r²SCAN predicts that TiP-type ZrAs in #194 has a net magnetic moment μ of 0.0 μB/atom.
r²SCAN+rVV10 gives tetragonal ZnGaIO<sub>6</sub> in #102 a bulk modulus B<sub>0</sub> of 191 GPa.
HSE06 predicts that monoclinic BiMg<sub>2</sub>AlMo<sub>6</sub>O<sub>24</sub> in #7 has a calculated energy gap of 3.1 eV.
r²SCAN+rVV10 predicts that orthorhombic Cs<sub>2</sub>HfO<sub>3</sub> in #62 has a G-modulus of 10 GPa and a modulus of elasticity of 27 GPa.
r²SCAN+rVV10 gives tetragonal CdAl<sub>2</sub>SiSb<sub>4</sub> in #121 a bulk modulus B<sub>0</sub> of 56 GPa.
r²SCAN gives monoclinic BeS(011) in #7 a surface energy σ of 0.7 J m-2.
r²SCAN predicts that TiCoSb in P-62m has a crystallographic density D<sub>x</sub> of 7.86 g cm⁻³, an energy above the convex hull of competing phases of 372 meV atom⁻¹, an E<sub>coh</sub> of 4.27 eV/atom and a DOS(E<sub>F</sub>) of 0.56 per eV per atom.
r²SCAN gives double perovskite NaSm<sub>2</sub>IrO<sub>6</sub> a crystallographic density D<sub>x</sub> of 8.04 g cm⁻³ and an energy above the convex hull of competing phases of 4 meV atom⁻¹.
r²SCAN+rVV10 gives monoclinic Y<sub>2</sub>Si<sub>2</sub>O<sub>7</sub> in #15 a bulk modulus B<sub>0</sub> of 125 GPa. In the lab, Y2Si2O7 (γ, P21/c) shows a bulk modulus of 112 GPa (ceramic).
r²SCAN predicts that orthorhombic Mn<sub>4</sub>N<sub>3</sub> in #65 has an enthalpy of formation of -0.6 eV/atom.
r²SCAN gives CaCe4N6 in C2/m an enthalpy of formation of -1.4 eV/atom.
HSE06+D3 gives Ti6TeS14 in R-3 an atomic volume of 21 Å^3/atom.
r²SCAN gives monoclinic Ir<sub>2</sub>Si<sub>2</sub>O<sub>7</sub>(20-1) in #12 a surface energy σ of 1.3 J m-2.
r²SCAN+rVV10 predicts that trigonal NaNbMo<sub>2</sub>S<sub>6</sub> in #147 has an atomic volume of 18 Å^3/atom.
r²SCAN+rVV10 predicts that cubic LiBeSb(110) in #216 has a surface energy σ of 0.9 J m-2.
r²SCAN predicts that orthorhombic Mn<sub>4</sub>ZnC<sub>2</sub>(100) in #62 has a surface energy σ of 1.6 J m-2.
r²SCAN+rVV10 predicts that monoclinic IrOsSbTeSeS(010) in #4 has a surface energy σ of 1.4 J m-2.
r²SCAN gives cubic DyMgNi<sub>4</sub> in #216 a bulk modulus B<sub>0</sub> of 137 GPa.
r²SCAN predicts that monoclinic CaSc<sub>4</sub>O<sub>6</sub>(111) in #12 has a surface energy σ of 1.4 J m-2.
PBEsol gives monoclinic Ta<sub>3</sub>AuC<sub>2</sub>As in #11 a bulk modulus B<sub>0</sub> of 204 GPa.
RPBE predicts that cubic NiCu<sub>3</sub>(111) in #221 has a DFT-RPBE adsorption energy E<sub>ad</sub> of molecularly adsorbed H<sub>2</sub>S of -0.34 eV.
r²SCAN gives triclinic CaMgAl<sub>2</sub>Si<sub>2</sub>N<sub>6</sub> in #1 a G-modulus of 111 GPa and a modulus of elasticity of 277 GPa.
r²SCAN+rVV10 predicts that tetragonal Ba<sub>2</sub>SrTeO<sub>6</sub> in #87 has a crystallographic density D<sub>x</sub> of 6.20 g cm⁻³, an energy above the convex hull of competing phases of -45 meV atom⁻¹ and an E<sub>coh</sub> of 5.23 eV/atom.
r²SCAN+rVV10 gives tetragonal Ag<sub>2</sub>CdGeS<sub>4</sub> in #82 an atomic volume of 23 Å^3/atom.